1. monoclinic N2SeS2O2 (C2/c): r2SCAN+D3(BJ) (remark: without LO-TO splitting) highest zone-center phonon 1213 cm-1
2. Cd2Sn2BiAs3 (C2): PET-MAD-S 1.6 (machine-learned potential) (remark: without LO-TO splitting) highest zone-center phonon 214 cm-1
3. orthorhombic KAuSe (Cmcm): HSE06 hybrid DFT (remark: without LO-TO splitting) highest zone-center phonon 230 cm-1
4. AgCu2AsSe4 (I-42m): DFT (PBEsol) (remark: without LO-TO splitting) highest zone-center phonon 232 cm-1